crystal, symmetry, system, method, calculated band gap [eV]
ScTlGeBr6, P312, "(11-20) surface, 3.5 Å film", DFT-HSE06, 3.54